| Formula | Space group | System | Functional | Remark | Result | experimental value |
|---|---|---|---|---|---|---|
| HfTaPd6 | #194 | - | r²SCAN | - | density 13.39 g/cm³; energy above competing phases 28 meV/atom; cohesive energy 5.52 eV/atom; states at Fermi level 0.30 per eV per atom | - |
| NiPdSi2 | #26 | - | r²SCAN | - | product of λ and the phonons' mean square energy in r2SCAN, with any correction for spin-orbit coupling 195 meV²; logarithmic mean energy of the phonons that couple in r2SCAN, with any correction for spin-orbit coupling 19.6 meV | - |
| InGa2Te3 | C2/m | - | r2SCAN+rVV10 | - | density 5.48 g/cm³; energy above competing phases 18 meV/atom; cohesive energy 3.11 eV/atom | - |
| AgSbTe | #12 | (100)-oriented surface | r²SCAN | - | surface energy 0.13 J/m2 | - |
| Ca5P8 | #12 | - | an optimally tuned hybrid | - | calculated band gap 2.00 eV | - |
| Pm5Ag3 | #140 | - | r²SCAN | 4f levels left out | calculated band gap 0.00 eV | - |
| Mn2Fe3Al4 | #164 | - | GGA-PBEsol | - | formation energy -0.19 eV/atom | - |
| Nb2OsB2 | #128 | (101)-oriented surface | r²SCAN | - | surface energy 2.72 J/m2 | - |
| Cu2ZnGeTe3Se | #8 | - | r2SCAN+rVV10 | - | volume 25.4 Å³/atom | - |
| spinel Y2MgTe4 | - | - | r²SCAN | - | net magnetic moment 0.00 μB/atom | - |
| alpha-Mg3Sb2 | - | - | r2SCAN+rVV10 | - | density 4.05 g/cm³; energy above competing phases 7 meV/atom; cohesive energy 2.69 eV/atom | density = 4.088 g/cm³ (α) |
| TiSn2O4 | #135 | - | GGA-PBEsol | - | volume 15.2 Å³/atom | - |